Calculated properties

orthorhombic praseodymium gallium selenide Pr2GaSe (Cmcm) was studied in r2SCAN, where its elastic shear modulus equals 39 GPa and its E-modulus equals 98 GPa.

Within LDA, trigonal CNZr6 (P-31c) is found to have an elastic shear modulus of 59 GPa and an E-modulus of 156 GPa.